Crystal; System; Method; Remark; Average P nearest-neighbor distance [Å]; Displacement of the P atom from its ideal lattice site [Å]; Average nearest-neighbor distance of the replaced atom in the undoped crystal [Å]
2H-WSe2 (P63/mmc) with P on 1.56% of the Se sites (5.0×10²⁰ cm⁻³); bulk layered crystal, periodic array of neutral dopants, at the undoped r2SCAN+rVV10 lattice, site symmetry 3m; r2SCAN+rVV10; not checked against measurements; 2.422; 0.13; 2.533